Q: What does DFT (r2SCAN) give for AcZnAsO(100) in P4/nmm (8.3 Å film)?
A: The calculated band gap is 1.38 eV.

Task: estimate the mTASK result for the (100) surface of BaSe2S in P-421m (14.1 Å film).
Answer: calculated band gap 2.06 eV

Task: estimate the hybrid DFT (HSE06) result for Sc3PdSn2 in P4/mmm.
Answer: calculated band gap 0.00 eV

Task: estimate the HLE17 result for LuPb2(101) in I4/mmm (10.9 Å film).
Answer: calculated band gap 0.00 eV

Task: estimate the HSE12s result for Sc5Ir4In in P4/mmm.
Answer: calculated band gap 0.00 eV

Q: What does hybrid DFT (HSE06) give for Au3Sb2(010) in Ibam (22.7 Å film)?
A: The calculated band gap is 0.00 eV.

Q: What does DFT (LDA) give for MgCdZn2O4(100) in I-4m2 (11.1 Å film)?
A: The calculated band gap is 0.41 eV.

Q: What does TASK give for Sr2HfZrO6 in P4/m?
A: The calculated band gap is 4.82 eV.